Simulation summary

| formula | space group | method | incompressibility [GPa] |
|---|---|---|---|
| tetragonal SrAu₄GaAl₈ | P4mm | DFT (r2SCAN) | 99 |
| cubic LaAu₄Sb | F4̄3m | DFT (r2SCAN) | 106 |
| SrSeO4 | I41/a | DFT (r2SCAN) | 77 |
| rhombohedral YAgAl₄Ge₂ | R3̄m | DFT (r2SCAN) | 85 |
| TiNb3Ge2C2 | P3m1 | DFT (r2SCAN) | 191 |
| monoclinic In₄SnS₇ | Pc | r2SCAN+rVV10 | 26 |
| orthorhombic Cu₂CdSiS₄ | Pmn2₁ | DFT (r2SCAN) | 80 |
| orthorhombic Ca₂HfSe₄ | Pbam | r2SCAN+rVV10 | 56 |
| monoclinic Ca₂AuGe | P2₁/m | DFT (r2SCAN) | 50 |
| rhombohedral Sc₄Co₂Au | R3̄m | DFT (r2SCAN) | 83 |
| ScRu2Si | Fm-3m | DFT (r2SCAN) | 212 |
| orthorhombic Ca₁₁InSb₉ | Iba2 | r2SCAN+rVV10 | 41 |